At the DFT (PBEsol) level, Rb13Ba2Au5Br10 (I4) (far pair) (remark: doubtful: the reference from which the result counts may be unsound) shows a pair binding energy (negative = bound) of 0.613 eV. At the HSE06 hybrid DFT level, triclinic B2 C13 Mo10 Zr10 (#1) (middle pair) (remark: doubtful: it includes the strain energy of another functional's geometry) shows a pair binding energy (negative = bound) of 0.278 eV. At the r2SCAN meta-GGA level, Ta4Nb2Si2C7P (P3m1) (far pair) (remark: doubtful: the cells may differ in a second way, such as a distortion that only some of them made, so their differences needn't come from the stated change) shows a pair binding energy (negative = bound) of -1.194 eV. At the r2SCAN meta-GGA level, triclinic C21 Hf7 Mo2 Nb12 W7 (#1) (middle pair) (remark: doubtful: the cells may differ in a second way, such as a distortion that only some of them made, so their differences needn't come from the stated change) shows a pair binding energy (negative = bound) of 0.944 eV. According to DFT-LDA, orthorhombic Be7 Cu8 Fe1 (#65) (middle pair) (remark: doubtful: it includes the strain energy of another functional's geometry) has a pair binding energy (negative = bound) of 0.037 eV. According to SevenNet-0 (machine-learned potential), orthorhombic B4 Fe1 W7 (#38) (large pair separation) (remark: doubtful: the cell, or its vacuum, may be too small for this result) has a pair binding energy (negative = bound) of 0.268 eV. According to r2SCAN meta-GGA, Sr3Sn12P2Se13 (P1) (far pair) (remark: doubtful: the reference from which the result counts may be unsound) has a pair binding energy (negative = bound) of -0.185 eV. According to PET-OMat-S (machine-learned potential), monoclinic Au3 La3 Ni3 Sb1 Sn5 (#3) (large pair separation) has a pair binding energy (negative = bound) of 0.007 eV. According to HSE06 hybrid DFT, triclinic Hg6 S5 Se3 Te1 Zn3 (#1) (pair in the close arrangement) (remark: doubtful: the reference from which the result counts may be unsound) has a pair binding energy (negative = bound) of -0.127 eV. According to MACE-MPA-0 (machine-learned potential), Nb8CuRh7 (I4/mmm) (middle pair) has a pair binding energy (negative = bound) of -0.041 eV. According to HSE06 hybrid DFT, orthorhombic Al4 C8 Sb1 Ti11 (#39) (large pair separation) (remark: doubtful: it includes the strain energy of another functional's geometry) has a pair binding energy (negative = bound) of 0.156 eV. According to r2SCAN-L, orthorhombic Cr2 Pt1 Rh5 (#42) (pair in the close arrangement) (remark: doubtful: it includes the strain energy of another functional's geometry) has a pair binding energy (negative = bound) of 0.022 eV.